DFT results

wolframite-type magnesium molybdate [P2/c, monoclinic] by LDA → m_e* 1.52 m0
MgZnBiSbN4 [Pc, monoclinic] by r2SCAN → m_e* 0.66 m0
chromium disulfide [R3m, rhombohedral], sheet, 3-layer by LAK → m_e* 0.86 m0
AgCd2AlSe4 [I-42m] by LDA → m_e* 0.07 m0
BiSbSe3, sheet by PBEsol+D3 → m_e* 0.11 m0
CsBiSTe [R3m] by LDA → m_e* 0.15 m0
strontium yttrium gold selenide SrYAuSe3 [P2_1/m, monoclinic] by optB88-vdW → m_e* 0.22 m0
CuAg3Sb4S8 [Pm, monoclinic] by PBEsol (remark: doubtful) → m_e* 0.55 m0
strontium lead sulfide Sr4PbS5 [I4/m, tetragonal] by OFR2 (remark: doubtful) → m_e* 0.47 m0
Mg4MoW3N8 [Imm2] by r2SCAN → m_e* 0.59 m0
Ga4B2N4AsP [Cm, monoclinic] by vdW-DF-cx (remark: doubtful) → m_e* 0.21 m0
Na6H2Cl3F [Cm] by HSEsol → m_e* 0.48 m0
HfTiSnS6 [R3], sheet, 1 layer by rVV10 → m_e* 0.57 m0
Cu2CaSiTe4 [Fmm2] by PBEsol → m_e* 0.52 m0
silver cadmium aluminum sulfide AgCd2AlS4 [Ama2, orthorhombic] by PBEsol → m_e* 0.16 m0
tin zirconium oxide SnZrO3 [R-3, rhombohedral], sheet, 3-layer by r²SCAN+rVV10 → m_e* 1.12 m0
Ba4Sr4Cu3AgSb4 [P-43m] by r2SCAN → m_e* 0.18 m0
ordered In0.2Al0.8As0.2Sb0.6P0.2 [Cm, monoclinic] by PBEsol → m_e* 0.12 m0
MgZn3Cd2S4Se2 [P1] by r2SCAN → m_e* 0.18 m0
BiAs5Sb2Se4Te8 [Pm, monoclinic] by MGGAC → m_e* 0.21 m0
ordered Cd0.25Zn0.75S0.75Se0.25 [Cm, monoclinic] by MS-PBEl → m_e* 0.16 m0
ordered In0.25Ga0.75Se [P2/m, monoclinic], sheet, 2-layer by r²SCAN-L → m_e* 0.17 m0
PbGeTeO6 [P312] by HISS+SOC → m_e* 0.42 m0
ordered Zn0.75Hg0.25S0.5Se0.5 [C2, monoclinic] by r2SCAN → m_e* 0.13 m0
Sn2PtS5Se [Cm, monoclinic] by revTPSS → m_e* 0.75 m0
tungsten telluride [P-6m2, hexagonal], sheet, 1L by rVV10 → m_e* 0.32 m0
CaZnO2 [P3121] by EV93 → m_e* 0.42 m0
lead cadmium selenide Pb2CdSe3 [P-3m1, trigonal] by mBEEF → m_e* 0.23 m0
ordered Rb0.5K0.5AgTe [P-3m1, trigonal] by PBEsol → m_e* 0.06 m0
ordered MoSe0.5Te1.5 [Cm, monoclinic] by HSE06 → m_e* 0.55 m0
Mg2Sn2GeO8 [C2, monoclinic] by AK13 → m_e* 0.46 m0
Sc4C3 [I-43d] by r2SCAN → m_e* 0.19 m0